cubic LiYAuGa (space group F-43m) by r2SCAN + SOC -> valence spin splitting 41 meV, conduction spin splitting 0.00 meV, conduction spin splitting coefficient α 0.05 eV Å
triclinic C30H34O2 (space group P-1) by r2SCAN + SOC -> valence spin splitting 0.00 meV, valence spin splitting coefficient α 0.00 eV Å, conduction spin splitting 0.00 meV, conduction spin splitting coefficient α 0.00 eV Å
orthorhombic Y2TiSnO7 (space group Imma) by r2SCAN + SOC -> valence spin splitting 0.00 meV, valence spin splitting coefficient α 0.00 eV Å, conduction spin splitting 0.00 meV, conduction spin splitting coefficient α 0.00 eV Å
monoclinic Zn2Al2S5 (space group P21) by r2SCAN + SOC -> valence spin splitting 0.00 meV, conduction spin splitting 0.00 meV
KNa4SnSb3 (space group P21/c) by r2SCAN + SOC -> valence spin splitting 0.00 meV, valence spin splitting coefficient α 0.00 eV Å, conduction spin splitting 0.00 meV, conduction spin splitting coefficient α 0.00 eV Å
cubic Cs6MgBr8 (space group Fm-3m) by r2SCAN + SOC -> valence spin splitting 0.00 meV, valence spin splitting coefficient α 0.00 eV Å, conduction spin splitting 0.00 meV, conduction spin splitting coefficient α 0.00 eV Å
Rb3NbPo4 (space group I-43m) by r2SCAN + SOC -> valence spin splitting 12 meV, conduction spin splitting 5 meV
orthorhombic YCu5S4 (space group Immm) by r2SCAN + SOC -> valence spin splitting 0.00 meV, valence spin splitting coefficient α 0.00 eV Å, conduction spin splitting 0.00 meV, conduction spin splitting coefficient α 0.00 eV Å
triclinic C10H17N7O2 (space group P-1) by r2SCAN + SOC -> valence spin splitting 0.00 meV, valence spin splitting coefficient α 0.00 eV Å, conduction spin splitting 0.00 meV, conduction spin splitting coefficient α 0.00 eV Å
cubic Fr2NaScBr6 (space group Fm-3m) by r2SCAN + SOC -> valence spin splitting 0.00 meV, valence spin splitting coefficient α 0.00 eV Å, conduction spin splitting 0.00 meV, conduction spin splitting coefficient α 0.00 eV Å
triclinic K2MgSi4O10 (space group P-1) by r2SCAN + SOC -> valence spin splitting 0.00 meV, valence spin splitting coefficient α 0.00 eV Å, conduction spin splitting 0.00 meV, conduction spin splitting coefficient α 0.00 eV Å
PtSnO4 (space group P2/m) by r2SCAN + SOC -> valence spin splitting 0.00 meV, valence spin splitting coefficient α 0.00 eV Å, conduction spin splitting 0.00 meV, conduction spin splitting coefficient α 0.00 eV Å
SnSiF6 (space group Fm-3m) by r2SCAN + SOC -> valence spin splitting 0.00 meV, valence spin splitting coefficient α 0.00 eV Å, conduction spin splitting 0.00 meV, conduction spin splitting coefficient α 0.00 eV Å
monoclinic C14H12N2O2 (space group Pc) by r2SCAN + SOC -> valence spin splitting 0.00 meV, conduction spin splitting 0.00 meV
triclinic C3H7N5O6 (space group P-1) by r2SCAN + SOC -> valence spin splitting 0.00 meV, valence spin splitting coefficient α 0.00 eV Å, conduction spin splitting 0.00 meV, conduction spin splitting coefficient α 0.00 eV Å
monoclinic Li3YBi2Se6 (space group C2/m) by r2SCAN + SOC -> valence spin splitting 0.00 meV, valence spin splitting coefficient α 0.00 eV Å, conduction spin splitting 0.00 meV, conduction spin splitting coefficient α 0.00 eV Å
orthorhombic Na2GeOSe2 (space group Cmc21) by r2SCAN + SOC -> valence spin splitting 5 meV, valence spin splitting coefficient α 0.10 eV Å, conduction spin splitting 0.00 meV, conduction spin splitting coefficient α 0.10 eV Å
tetragonal zinc aluminum selenide (space group P-42m) by r2SCAN + SOC -> valence spin splitting 0.00 meV, conduction spin splitting 0.00 meV
monoclinic C14H10CdN2O5 (space group P2/c) by r2SCAN + SOC -> valence spin splitting 0.00 meV, valence spin splitting coefficient α 0.00 eV Å, conduction spin splitting 0.00 meV, conduction spin splitting coefficient α 0.00 eV Å
Na2MgThTe4 (space group P2/m) by r2SCAN + SOC -> valence spin splitting 0.00 meV, valence spin splitting coefficient α 0.00 eV Å, conduction spin splitting 0.00 meV, conduction spin splitting coefficient α 0.00 eV Å
monoclinic C17H14ClNO (space group P21) by r2SCAN + SOC -> valence spin splitting 0.00 meV, conduction spin splitting 0.00 meV
monoclinic AlH2P3O10 (space group P21/c) by r2SCAN + SOC -> valence spin splitting 0.00 meV, valence spin splitting coefficient α 0.00 eV Å, conduction spin splitting 0.00 meV, conduction spin splitting coefficient α 0.00 eV Å
SiO2 (space group I-4) by r2SCAN + SOC -> valence spin splitting 0.00 meV, conduction spin splitting 0.00 meV
triclinic Li2Ca2P6O18·8H2O (space group P-1) by r2SCAN + SOC -> valence spin splitting 0.00 meV, valence spin splitting coefficient α 0.00 eV Å, conduction spin splitting 0.00 meV, conduction spin splitting coefficient α 0.00 eV Å